Relaxed structures from a DFT study of these cases:
- a layer of atomic N on the Al-terminated Al3Ta(110) surface; 4.3 N atoms/nm²
- subsurface interstitial N under the Al-terminated Al3Ta(110) surface
- inward diffusion of N at the Al-terminated Al3Ta(110) surface
- outward diffusion of N at the Al-terminated Al3Ta(110) surface
- the transition state for diffusion of N into the Al-terminated Al3Ta(110) surface

They can include metastable forms, forms that only their symmetry keeps from distorting, and reference structures, such as a clean host or a free molecule. Many lattices were held, and may come from another functional. Learned potentials proposed many of the starting structures, and made any amorphous part.

A slab (42 Al, 3 N and 12 Ta atoms), relaxed in rev-vdW-DF2 with the first 18 atoms held:
57
Lattice="8.5481 0 0 -4.2741 8.1571 0 0 0 24.4" pbc="T T F"
Al 2.137 1.359 5.5
Al 6.411 1.359 5.5
Al -2.137 4.079 5.5
Al 2.137 4.079 5.5
Al -2.137 6.798 5.5
Al 2.137 6.798 5.5
Ta 0 0 6.859
Al 4.274 0 6.859
Al 0 2.719 6.859
Ta 4.274 2.719 6.859
Ta 0 5.438 6.859
Al 4.274 5.438 6.859
Al 2.137 1.359 8.219
Al 6.411 1.359 8.219
Al -2.137 4.079 8.219
Al 2.137 4.079 8.219
Al -2.137 6.798 8.219
Al 2.137 6.798 8.219
Al 0 0 9.584
Ta 4.27 0 9.601
Ta -0.004 2.719 9.601
Al 4.274 2.719 9.584
Al 0 5.438 9.584
Ta 4.27 5.438 9.601
Al 2.131 1.363 10.95
Al 6.405 1.357 10.95
Al 2.131 4.076 10.95
Al 6.405 4.082 10.95
Al -2.144 6.795 10.95
Al 2.131 6.801 10.95
Al 4.257 0.001 12.327
Ta 8.536 0.001 12.28
Al -0.017 2.72 12.327
Ta 4.262 2.72 12.28
Ta -0.012 5.439 12.28
Al 4.257 5.439 12.327
Al 2.116 1.357 13.671
Al 6.39 1.365 13.671
Al 2.116 4.084 13.671
Al 6.39 4.076 13.671
Al -2.158 6.803 13.671
Al 2.116 6.795 13.671
Ta 4.143 0.002 15.143
Al 8.464 0.002 15.134
Ta -0.131 2.721 15.143
Al 4.19 2.721 15.133
Al -0.084 5.44 15.133
Ta 4.143 5.44 15.143
Al 6.328 1.245 16.43
Al 2.054 1.477 16.43
Al 2.054 3.964 16.43
Al 6.328 4.196 16.43
Al -2.22 6.683 16.43
Al 2.054 6.915 16.43
N 3.034 0.002 16.861
N -1.24 2.721 16.861
N 3.034 5.44 16.861

A slab (42 Al, 3 N and 12 Ta atoms), relaxed in rev-vdW-DF2 with the first 18 atoms held:
57
Lattice="8.5481 0 0 -4.2741 8.1571 0 0 0 24.4" pbc="T T F"
Al 2.137 1.359 5.5
Al 6.411 1.359 5.5
Al -2.137 4.079 5.5
Al 2.137 4.079 5.5
Al -2.137 6.798 5.5
Al 2.137 6.798 5.5
Ta 0 0 6.859
Al 4.274 0 6.859
Al 0 2.719 6.859
Ta 4.274 2.719 6.859
Ta 0 5.438 6.859
Al 4.274 5.438 6.859
Al 2.137 1.359 8.219
Al 6.411 1.359 8.219
Al -2.137 4.079 8.219
Al 2.137 4.079 8.219
Al -2.137 6.798 8.219
Al 2.137 6.798 8.219
Ta 0.001 2.718 9.592
Al 4.273 2.719 9.58
Al 0.004 5.438 9.582
Ta 4.275 5.438 9.608
Ta 0.002 8.154 9.61
Al 4.273 8.151 9.586
Al 2.144 1.35 10.939
Al -2.137 4.079 10.945
Al 6.412 1.355 10.95
Al 2.141 4.081 10.957
Al -2.134 6.79 10.954
Al 2.138 6.789 10.955
Al 4.284 0.004 12.339
Al 0.031 2.699 12.266
Ta 4.273 2.723 12.272
Ta 0.01 5.421 12.301
Al 4.273 5.437 12.343
Ta -4.264 8.146 12.297
Al 6.399 4.067 13.649
Al 2.155 1.378 13.665
Al 6.419 1.368 13.676
Al 2.182 4.067 13.723
Al -2.146 6.816 13.674
Al 2.151 6.807 13.684
Ta 0.01 2.725 14.931
Al -0.018 5.562 15.028
Al 4.352 2.771 15.14
Ta 4.417 0.041 15.17
Al 0.054 0.067 15.166
Ta 4.453 5.505 15.185
Al 2.161 1.476 16.382
N -0.076 4.266 16.381
Al -2.083 7.061 16.431
Al 6.463 1.523 16.457
Al 2.271 6.624 16.459
Al -1.898 3.976 16.826
Al 1.823 4.036 16.762
N 5.598 5.471 16.837
N 1.291 8.126 16.843

A slab (42 Al, 3 N and 12 Ta atoms), relaxed in rev-vdW-DF2 with the first 18 atoms held:
57
Lattice="8.5481 0 0 -4.2741 8.1571 0 0 0 24.4" pbc="T T F"
Al 2.137 1.359 5.5
Al 6.411 1.359 5.5
Al -2.137 4.079 5.5
Al 2.137 4.079 5.5
Al -2.137 6.798 5.5
Al 2.137 6.798 5.5
Ta 0 0 6.859
Al 4.274 0 6.859
Al 0 2.719 6.859
Ta 4.274 2.719 6.859
Ta 0 5.438 6.859
Al 4.274 5.438 6.859
Al 2.137 1.359 8.219
Al 6.411 1.359 8.219
Al -2.137 4.079 8.219
Al 2.137 4.079 8.219
Al -2.137 6.798 8.219
Al 2.137 6.798 8.219
Ta 4.272 0 9.606
Ta 0 2.722 9.595
Al 4.272 2.72 9.581
Al 0.008 5.44 9.598
Ta 4.276 5.438 9.612
Al -4.273 8.156 9.572
Al 2.144 1.356 10.935
Al 6.403 1.356 10.938
Al 6.405 4.084 10.943
Al 2.146 4.082 10.952
Al -2.132 6.793 10.958
Al 2.139 6.798 10.967
Ta 0.004 0.005 12.244
Al 4.265 0.001 12.346
Al 0.006 2.714 12.282
Ta 4.264 2.728 12.294
Ta 0.038 5.443 12.338
Al 4.25 5.452 12.351
Al 2.133 1.35 13.64
Al 6.375 1.347 13.64
Al 6.416 4.03 13.624
Al 2.135 4.026 13.692
Al -2.145 6.767 13.692
Al 2.182 6.819 13.757
Ta -0.05 2.664 14.948
Al 0.05 0.02 15.051
Al 4.28 2.65 15.18
Al -0.028 5.343 15.156
Ta 4.44 5.359 15.205
Ta 0.04 8.102 15.189
N 3.092 6.826 15.514
Al 2.019 1.323 16.337
Al 6.446 1.341 16.33
Al -2.011 3.866 16.425
Al 1.987 3.929 16.468
Al -2.072 6.92 16.456
Al 1.81 6.475 16.818
N 5.551 5.356 16.853
N 1.086 8.149 16.934

A slab (42 Al, 3 N and 12 Ta atoms), relaxed in rev-vdW-DF2 with the first 18 atoms held:
57
Lattice="8.5481 0 0 -4.2741 8.1571 0 0 0 24.4" pbc="T T F"
Al 2.137 1.359 5.5
Al 6.411 1.359 5.5
Al -2.137 4.079 5.5
Al 2.137 4.079 5.5
Al -2.137 6.798 5.5
Al 2.137 6.798 5.5
Ta 0 0 6.859
Al 4.274 0 6.859
Al 0 2.719 6.859
Ta 4.274 2.719 6.859
Ta 0 5.438 6.859
Al 4.274 5.438 6.859
Al 2.137 1.359 8.219
Al 6.411 1.359 8.219
Al -2.137 4.079 8.219
Al 2.137 4.079 8.219
Al -2.137 6.798 8.219
Al 2.137 6.798 8.219
Ta 4.28 0.003 9.601
Ta -0.001 2.721 9.606
Al 4.273 2.717 9.587
Al -0.001 5.442 9.59
Ta 4.272 5.434 9.605
Al -4.273 8.156 9.581
Al 2.152 1.346 10.945
Al -2.142 4.088 10.95
Al 2.132 4.074 10.945
Al -2.126 6.812 10.94
Al 6.412 1.361 10.954
Al 2.138 6.795 10.953
Al 4.335 0.006 12.342
Al -0.011 2.73 12.31
Ta 4.272 2.705 12.311
Al 4.264 5.429 12.32
Ta 0.002 5.464 12.309
Ta -4.267 8.15 12.272
Al 2.138 1.406 13.641
Al -2.118 4.071 13.647
Al -2.112 6.767 13.615
Al 6.449 1.371 13.685
Al 2.164 4.085 13.652
Al 2.167 6.801 13.695
Ta 0.053 2.79 14.993
N -1.976 8.121 15.013
Al 0.188 0.062 15.103
Ta 4.412 5.443 15.111
Al 4.382 2.748 15.197
Al 0.148 5.45 15.195
Ta 4.506 0.004 15.286
Al -2.004 4.073 16.321
Al 2.188 4.093 16.305
Al 6.641 1.531 16.412
Al 2.165 1.43 16.485
Al 2.4 6.672 16.466
N -2.901 5.646 16.701
Al -1.756 7.063 16.789
N 5.733 0.025 16.888

A slab (42 Al, 3 N and 12 Ta atoms), relaxed in rev-vdW-DF2 with the first 18 atoms held:
57
Lattice="8.5481 0 0 -4.2741 8.1571 0 0 0 24.4" pbc="T T F"
Al 2.137 1.359 5.5
Al 6.411 1.359 5.5
Al -2.137 4.079 5.5
Al 2.137 4.079 5.5
Al -2.137 6.798 5.5
Al 2.137 6.798 5.5
Ta 0 0 6.859
Al 4.274 0 6.859
Al 0 2.719 6.859
Ta 4.274 2.719 6.859
Ta 0 5.438 6.859
Al 4.274 5.438 6.859
Al 2.137 1.359 8.219
Al 6.411 1.359 8.219
Al -2.137 4.079 8.219
Al 2.137 4.079 8.219
Al -2.137 6.798 8.219
Al 2.137 6.798 8.219
Ta 4.27 0.001 9.617
Ta 0.004 2.717 9.598
Al 4.276 2.715 9.584
Al 0 5.441 9.567
Ta 4.278 5.433 9.606
Al 4.274 8.154 9.599
Al -2.134 4.076 10.948
Al 2.151 4.079 10.942
Al -2.132 6.796 10.946
Al 2.125 6.798 10.937
Al 2.151 1.353 10.954
Al 6.407 1.356 10.951
Ta 0.001 5.435 12.234
Al 0.033 2.732 12.297
Ta 4.29 2.696 12.302
Al 4.292 5.42 12.34
Al 0.02 8.143 12.425
Ta 4.249 8.156 12.359
Al 2.175 4.099 13.648
Al 2.179 1.407 13.695
Al 6.456 1.442 13.69
Al -2.142 4.102 13.657
Al -2.131 6.807 13.672
Al 2.154 6.753 13.651
Ta 0.034 2.868 14.992
Al -0.07 5.655 15.02
Al 0.16 0.095 15.119
Al 4.346 2.649 15.195
Ta 4.426 5.445 15.188
N 1.177 7.082 15.259
Al 2.119 4.197 16.324
Ta 4.527 0.185 16.397
Al 2.027 1.546 16.446
Al -1.999 4.104 16.357
Al -2.126 7.014 16.546
Al 2.529 6.814 16.649
Al 6.966 1.592 16.695
N 5.484 5.48 16.929
N 6.062 0.205 17.565

A slab (42 Al, 3 N and 12 Ta atoms), relaxed in rev-vdW-DF2 with the first 18 atoms held:
57
Lattice="8.5481 0 0 -4.2741 8.1571 0 0 0 24.4" pbc="T T F"
Al 2.137 1.359 5.5
Al 6.411 1.359 5.5
Al -2.137 4.079 5.5
Al 2.137 4.079 5.5
Al -2.137 6.798 5.5
Al 2.137 6.798 5.5
Ta 0 0 6.859
Al 4.274 0 6.859
Al 0 2.719 6.859
Ta 4.274 2.719 6.859
Ta 0 5.438 6.859
Al 4.274 5.438 6.859
Al 2.137 1.359 8.219
Al 6.411 1.359 8.219
Al -2.137 4.079 8.219
Al 2.137 4.079 8.219
Al -2.137 6.798 8.219
Al 2.137 6.798 8.219
Ta 4.278 0.014 9.635
Ta 0.003 2.662 9.553
Al 4.264 2.719 9.572
Al -0.033 5.5 9.58
Al 4.277 8.125 9.6
Ta 4.263 5.432 9.652
Al 2.152 1.368 10.961
Al 6.411 1.389 10.966
N 0.128 4.137 10.995
Al 2.231 4.122 10.991
Al 6.323 4.123 10.982
Al -2.125 6.853 11.013
Al 2.147 6.87 11.011
Ta 0.017 0.069 12.326
Ta 4.266 2.809 12.295
Al 4.283 0.114 12.401
Al -0.027 2.742 12.364
Al 4.277 5.522 12.41
Ta 0.025 5.583 12.452
Al 6.396 1.436 13.724
Al 2.152 1.461 13.706
Al -2.142 4.164 13.732
Al 2.18 4.157 13.77
Al -2.126 6.897 13.766
Al 2.176 6.887 13.766
Ta 0.009 2.803 14.994
Al 0.07 0.127 15.207
Al 4.333 2.788 15.244
Ta 4.422 5.558 15.232
Ta 4.422 0.02 15.272
Al 0.059 5.468 15.289
Al 2.13 1.489 16.408
Al 6.522 1.54 16.429
Al -2.044 4.044 16.447
Al 2.13 4.094 16.454
Al 2.251 6.658 16.552
Al -2.041 7.077 16.556
N 5.586 0.038 16.919
N 5.563 5.546 16.912

A slab (42 Al, 3 N and 12 Ta atoms), relaxed in rev-vdW-DF2 with the first 18 atoms held:
57
Lattice="8.5481 0 0 -4.2741 8.1571 0 0 0 24.4" pbc="T T F"
Al 2.137 1.359 5.5
Al 6.411 1.359 5.5
Al -2.137 4.079 5.5
Al 2.137 4.079 5.5
Al -2.137 6.798 5.5
Al 2.137 6.798 5.5
Ta 0 0 6.859
Al 4.274 0 6.859
Al 0 2.719 6.859
Ta 4.274 2.719 6.859
Ta 0 5.438 6.859
Al 4.274 5.438 6.859
Al 2.137 1.359 8.219
Al 6.411 1.359 8.219
Al -2.137 4.079 8.219
Al 2.137 4.079 8.219
Al -2.137 6.798 8.219
Al 2.137 6.798 8.219
Al 8.529 0.009 9.588
Ta -0.009 2.736 9.61
Al 4.251 2.706 9.58
Al 0.036 5.44 9.583
Ta 4.282 5.435 9.585
Ta -0.007 8.14 9.624
Al 2.148 1.357 10.949
Al 6.378 4.045 10.922
Al -2.167 6.825 10.936
Al 6.419 1.356 10.957
Al 2.194 4.083 10.952
Al 2.198 6.796 10.967
Ta 0.024 0.029 12.302
Al 0.06 2.718 12.303
Ta 4.281 2.688 12.291
Ta 0.142 5.444 12.31
Al 4.321 0.003 12.355
N -1.949 5.426 12.354
Al 4.433 5.44 12.36
Al 2.168 1.373 13.663
Al 6.43 1.362 13.653
Al 6.352 4.028 13.743
Al 2.216 4.073 13.677
Al 2.208 6.802 13.706
Al -2.166 6.834 13.77
Ta 0.004 2.74 14.973
Al 0.053 0.053 15.19
Al 4.305 2.729 15.213
Al 0.099 5.417 15.18
Ta 0.14 8.128 15.176
Ta 4.423 5.489 15.275
Al 2.124 1.419 16.363
Al 6.517 1.487 16.372
Al -2.004 4.005 16.416
Al 2.122 4.036 16.38
Al 2.22 6.618 16.499
Al -2.026 7.021 16.516
N 5.575 0.003 16.855
N 5.595 5.488 16.921

A slab (42 Al, 3 N and 12 Ta atoms), relaxed in rev-vdW-DF2 with the first 18 atoms held:
57
Lattice="8.5481 0 0 -4.2741 8.1571 0 0 0 24.4" pbc="T T F"
Al 2.137 1.359 5.5
Al 6.411 1.359 5.5
Al -2.137 4.079 5.5
Al 2.137 4.079 5.5
Al -2.137 6.798 5.5
Al 2.137 6.798 5.5
Ta 0 0 6.859
Al 4.274 0 6.859
Al 0 2.719 6.859
Ta 4.274 2.719 6.859
Ta 0 5.438 6.859
Al 4.274 5.438 6.859
Al 2.137 1.359 8.219
Al 6.411 1.359 8.219
Al -2.137 4.079 8.219
Al 2.137 4.079 8.219
Al -2.137 6.798 8.219
Al 2.137 6.798 8.219
Ta -0.001 2.674 9.545
Ta 4.272 0.005 9.628
Al 4.295 2.722 9.576
Al 0.102 5.466 9.619
Ta 4.302 5.455 9.631
Al 4.274 8.145 9.595
Al 2.138 1.423 10.949
Al 6.387 1.363 10.964
N -0.414 4.147 10.976
Al 2.258 4.14 10.972
Al 6.227 4.139 10.997
Al 2.131 6.841 11.01
Al -2.151 6.906 10.996
Ta 0.01 0.106 12.316
Al 0.121 2.809 12.312
Ta 4.293 2.808 12.31
Al 4.282 0.114 12.396
Al 4.295 5.545 12.406
Ta 0.012 5.589 12.436
Al 2.172 1.471 13.71
Al 6.42 1.475 13.69
Al 2.16 4.184 13.705
Al -2.128 6.905 13.744
Al -2.159 4.179 13.759
Al 2.16 6.916 13.753
Ta 0.011 2.836 14.975
Al 0.068 0.158 15.188
Al 4.337 2.824 15.246
Ta 4.416 5.589 15.247
Ta 4.422 0.064 15.263
Al 0.069 5.504 15.267
Al 2.12 1.526 16.403
Al 6.521 1.578 16.41
Al 2.141 4.131 16.405
Al -2.032 4.081 16.452
Al 2.249 6.7 16.538
Al -2.039 7.112 16.532
N 5.593 0.08 16.912
N 5.569 5.582 16.915

A slab (42 Al, 3 N and 12 Ta atoms), relaxed in rev-vdW-DF2 with the first 18 atoms held:
57
Lattice="8.5481 0 0 -4.2741 8.1571 0 0 0 24.4" pbc="T T F"
Al 2.137 1.359 5.5
Al 6.411 1.359 5.5
Al -2.137 4.079 5.5
Al 2.137 4.079 5.5
Al -2.137 6.798 5.5
Al 2.137 6.798 5.5
Ta 0 0 6.859
Al 4.274 0 6.859
Al 0 2.719 6.859
Ta 4.274 2.719 6.859
Ta 0 5.438 6.859
Al 4.274 5.438 6.859
Al 2.137 1.359 8.219
Al 6.411 1.359 8.219
Al -2.137 4.079 8.219
Al 2.137 4.079 8.219
Al -2.137 6.798 8.219
Al 2.137 6.798 8.219
Ta 4.281 0.004 9.611
Ta -0.003 2.719 9.596
Al 4.275 2.719 9.585
Al -0.006 5.443 9.583
Ta 4.274 5.435 9.611
Al -4.263 8.153 9.59
Al 2.149 1.355 10.92
Al 6.409 1.355 10.945
Al 2.135 4.083 10.936
Al 6.403 4.086 10.95
Al -2.127 6.803 10.972
Al 2.142 6.794 10.953
Al -0.015 2.732 12.276
Ta 4.27 2.705 12.309
Al 4.287 5.429 12.345
Ta -0.004 5.452 12.29
Ta -4.223 8.151 12.318
Al 0.005 8.152 12.348
Al 2.103 1.437 13.591
Al 2.153 4.086 13.633
Al 6.446 1.387 13.652
Al -2.139 4.087 13.668
Al 2.175 6.8 13.669
Al -2.115 6.797 13.762
Ta 0.034 2.724 14.945
Al -0.015 0.044 15.115
Al 0.165 5.375 15.068
Ta 4.477 0.009 15.204
Al 4.342 2.711 15.21
Ta 4.354 5.407 15.178
N -1.734 7.656 15.511
Al -2.004 4.034 16.336
Al 2.13 4.005 16.325
Al 2.074 1.352 16.392
Al 6.534 1.518 16.408
Al 2.224 6.604 16.472
N 5.596 0.002 16.867
N 5.498 5.427 16.864
Al -2.633 7.162 17.167

A slab (42 Al, 3 N and 12 Ta atoms), relaxed in rev-vdW-DF2 with the first 18 atoms held:
57
Lattice="8.5481 0 0 -4.2741 8.1571 0 0 0 24.4" pbc="T T F"
Al 2.137 1.359 5.5
Al 6.411 1.359 5.5
Al -2.137 4.079 5.5
Al 2.137 4.079 5.5
Al -2.137 6.798 5.5
Al 2.137 6.798 5.5
Ta 0 0 6.859
Al 4.274 0 6.859
Al 0 2.719 6.859
Ta 4.274 2.719 6.859
Ta 0 5.438 6.859
Al 4.274 5.438 6.859
Al 2.137 1.359 8.219
Al 6.411 1.359 8.219
Al -2.137 4.079 8.219
Al 2.137 4.079 8.219
Al -2.137 6.798 8.219
Al 2.137 6.798 8.219
Ta 4.275 0 9.628
Ta 0 2.723 9.593
Al 4.274 2.716 9.571
Al 0 5.444 9.579
Ta 4.275 5.435 9.599
Al -4.273 8.156 9.59
Al -2.138 4.083 10.935
Al 2.14 4.082 10.929
Al 2.15 1.359 10.954
Al 6.401 1.357 10.953
Al -2.125 6.803 10.967
Al 2.13 6.8 10.965
Al 0.003 2.715 12.28
Ta 4.274 2.739 12.252
Ta 0.008 5.431 12.267
Al 4.281 5.448 12.314
Ta -4.272 8.156 12.304
Al 4.274 0.006 12.475
Al 2.148 4.085 13.616
Al 6.407 4.072 13.633
Al 2.178 1.382 13.69
Al 6.39 1.368 13.68
Al -2.097 6.775 13.719
Al 2.114 6.791 13.717
Ta 0.005 2.727 14.954
Al -4.24 8.152 15.042
Al 4.294 2.637 15.092
Ta 4.36 5.413 15.111
Al 0.036 5.487 15.109
Ta 0.041 8.155 15.894
Al -2.008 3.969 16.332
Al 2.126 4.093 16.287
Al 6.669 1.454 16.419
Al 1.938 1.558 16.44
Al 2.326 6.603 16.496
Al -2.273 6.8 16.494
N 5.422 5.273 16.904
N 1.564 8.149 17.141
N 2.808 0.12 17.179

A slab (42 Al, 3 N and 12 Ta atoms), relaxed in rev-vdW-DF2 with the first 18 atoms held:
57
Lattice="8.5481 0 0 -4.2741 8.1571 0 0 0 24.4" pbc="T T F"
Al 2.137 1.359 5.5
Al 6.411 1.359 5.5
Al -2.137 4.079 5.5
Al 2.137 4.079 5.5
Al -2.137 6.798 5.5
Al 2.137 6.798 5.5
Ta 0 0 6.859
Al 4.274 0 6.859
Al 0 2.719 6.859
Ta 4.274 2.719 6.859
Ta 0 5.438 6.859
Al 4.274 5.438 6.859
Al 2.137 1.359 8.219
Al 6.411 1.359 8.219
Al -2.137 4.079 8.219
Al 2.137 4.079 8.219
Al -2.137 6.798 8.219
Al 2.137 6.798 8.219
Al 4.29 2.734 9.532
Ta -0.003 2.707 9.599
Al 0.017 5.448 9.599
Ta 4.279 5.408 9.615
Al 4.207 8.1 9.577
Ta 4.257 0.038 9.729
Al 1.911 1.278 10.794
Al -2.089 4.044 10.947
Al 2.165 4.053 10.939
Al 6.473 1.325 10.964
Al -2.145 6.715 10.985
Al 2.17 6.734 10.994
N 3.317 0.966 11.904
Ta 4.356 2.686 12.237
Al 0.046 2.638 12.309
Ta 0.062 5.337 12.317
Ta 4.288 8.059 12.316
Al 4.316 5.388 12.357
Al 0.305 7.967 12.542
Al 2.224 1.182 13.601
Al 6.488 1.257 13.726
Al 2.231 3.927 13.661
Al -2.058 3.971 13.689
Al -2.047 6.672 13.703
Al 2.266 6.639 13.781
Ta 0.098 2.576 14.973
Al 4.422 2.56 15.177
Al 0.146 5.247 15.195
Ta 4.505 5.332 15.178
Al -4.127 8.056 15.182
Ta 0.254 7.945 15.333
Al 2.241 1.267 16.307
Al 6.629 1.317 16.446
Al -1.975 3.827 16.39
Al 2.225 3.871 16.359
Al 2.373 6.441 16.531
Al -1.967 6.83 16.492
N 5.641 5.317 16.893
N 1.436 7.964 16.961

A slab (42 Al, 3 N and 12 Ta atoms), relaxed in rev-vdW-DF2 with the first 18 atoms held:
57
Lattice="8.5481 0 0 -4.2741 8.1571 0 0 0 24.4" pbc="T T F"
Al 2.137 1.359 5.5
Al 6.411 1.359 5.5
Al -2.137 4.079 5.5
Al 2.137 4.079 5.5
Al -2.137 6.798 5.5
Al 2.137 6.798 5.5
Ta 0 0 6.859
Al 4.274 0 6.859
Al 0 2.719 6.859
Ta 4.274 2.719 6.859
Ta 0 5.438 6.859
Al 4.274 5.438 6.859
Al 2.137 1.359 8.219
Al 6.411 1.359 8.219
Al -2.137 4.079 8.219
Al 2.137 4.079 8.219
Al -2.137 6.798 8.219
Al 2.137 6.798 8.219
Ta 4.265 0.004 9.588
Ta 0.006 2.699 9.616
Al 4.291 2.731 9.579
Al 0.019 5.428 9.583
Ta 4.283 5.452 9.627
Al 4.255 8.152 9.587
Al 2.175 1.38 10.932
Al 2.129 4.08 10.945
Al -2.1 6.773 10.939
Al 6.356 1.35 10.955
Al 6.4 4.08 10.954
Al 2.085 6.798 10.956
Al 4.142 0 12.344
Al -0.05 2.719 12.305
Ta 4.255 2.745 12.293
Ta 0 5.412 12.3
Ta 4.163 8.147 12.302
Al 4.223 5.424 12.35
N -2.289 8.143 12.432
Al 2.123 4.081 13.647
Al 6.353 1.352 13.672
Al 6.393 4.049 13.651
Al 2.105 6.801 13.697
Al 2.204 1.438 13.751
Al -2.054 6.725 13.777
Ta 0.008 2.713 14.966
Al 0.016 0.041 15.2
Al 4.339 2.715 15.213
Al 0.087 5.392 15.182
Ta 4.408 5.476 15.166
Ta 0.143 8.114 15.23
Al 2.137 4.014 16.334
Al 2.097 1.4 16.4
Al 6.498 1.469 16.397
Al -2.024 3.989 16.36
Al 2.239 6.587 16.472
Al -2.053 7.024 16.515
N 5.575 5.479 16.835
N 1.309 8.115 16.891

A slab (42 Al, 3 N and 12 Ta atoms), relaxed in rev-vdW-DF2 with the first 18 atoms held:
57
Lattice="8.5481 0 0 -4.2741 8.1571 0 0 0 24.4" pbc="T T F"
Al 2.137 1.359 5.5
Al 6.411 1.359 5.5
Al -2.137 4.079 5.5
Al 2.137 4.079 5.5
Al -2.137 6.798 5.5
Al 2.137 6.798 5.5
Ta 0 0 6.859
Al 4.274 0 6.859
Al 0 2.719 6.859
Ta 4.274 2.719 6.859
Ta 0 5.438 6.859
Al 4.274 5.438 6.859
Al 2.137 1.359 8.219
Al 6.411 1.359 8.219
Al -2.137 4.079 8.219
Al 2.137 4.079 8.219
Al -2.137 6.798 8.219
Al 2.137 6.798 8.219
Ta 4.275 0.004 9.63
Ta -0.001 2.717 9.605
Al 4.274 2.718 9.557
Al 0.003 5.442 9.589
Ta 4.275 5.434 9.611
Al 4.272 8.153 9.598
Al 2.142 1.364 10.936
Al 6.41 1.364 10.942
Al -2.13 4.087 10.939
Al 2.13 4.089 10.932
Al -2.139 6.796 10.952
Al 2.144 6.793 10.958
Ta 0.011 0.007 12.332
Al 0.014 2.728 12.28
Ta 4.266 2.747 12.273
Ta 0.007 5.433 12.306
Al 4.28 5.451 12.342
Al -0.001 8.108 12.354
Al 2.089 1.348 13.705
Al 6.479 1.33 13.709
Al -2.122 4.072 13.657
Al 2.134 4.086 13.665
Al -2.123 6.757 13.71
Al 2.154 6.766 13.718
N 4.261 1.362 13.822
Ta 0.002 2.649 14.941
Al 0.053 5.334 15.158
Ta 4.395 5.432 15.15
Al -4.208 8.136 15.191
Ta 0.168 8.028 15.304
Al 4.281 2.667 15.439
Al -2.035 3.892 16.407
Al 2.101 3.95 16.39
Al 2.057 1.35 16.488
Al 6.577 1.404 16.492
Al 2.264 6.516 16.484
Al -2.093 6.924 16.486
N 5.545 5.37 16.849
N 1.353 8.051 16.929

A slab (42 Al, 3 N and 12 Ta atoms), relaxed in rev-vdW-DF2 with the first 18 atoms held:
57
Lattice="8.5481 0 0 -4.2741 8.1571 0 0 0 24.4" pbc="T T F"
Al 2.137 1.359 5.5
Al 6.411 1.359 5.5
Al -2.137 4.079 5.5
Al 2.137 4.079 5.5
Al -2.137 6.798 5.5
Al 2.137 6.798 5.5
Ta 0 0 6.859
Al 4.274 0 6.859
Al 0 2.719 6.859
Ta 4.274 2.719 6.859
Ta 0 5.438 6.859
Al 4.274 5.438 6.859
Al 2.137 1.359 8.219
Al 6.411 1.359 8.219
Al -2.137 4.079 8.219
Al 2.137 4.079 8.219
Al -2.137 6.798 8.219
Al 2.137 6.798 8.219
Al 0.012 5.44 9.532
Al 0.001 0.001 9.592
Ta -0.002 2.726 9.612
Al 4.278 2.716 9.582
Ta 4.287 5.438 9.621
Ta -0.001 8.151 9.628
Al 2.15 1.353 10.949
Al 2.158 4.065 10.926
Al 6.398 4.064 10.944
Al 2.153 6.815 10.938
Al 6.411 1.364 10.963
Al -2.143 6.821 10.96
Ta 0.012 5.428 12.23
Al 0.052 2.697 12.329
Ta 4.275 2.745 12.304
Ta 4.281 8.142 12.326
Al 4.312 0.026 12.413
Al 4.312 5.448 12.371
Al 2.151 1.313 13.682
Al 6.406 1.465 13.698
Al -2.095 4.112 13.678
N 1.37 5.42 13.699
Al -2.063 6.804 13.719
Al 2.32 3.867 13.804
Al 2.257 7.031 13.811
Ta 0.034 2.688 15.013
Al 0.146 0.054 15.221
Al 0.175 5.477 15.218
Ta 4.463 0.127 15.333
Al 4.398 2.818 15.267
Ta 4.534 5.525 15.286
Al 2.187 1.484 16.394
Al 6.647 1.49 16.44
Al -1.912 4.022 16.393
Al 2.154 4.075 16.534
Al -1.959 7.075 16.499
Al 2.272 6.662 16.581
N -2.84 5.515 16.899
N 5.625 0.066 16.973
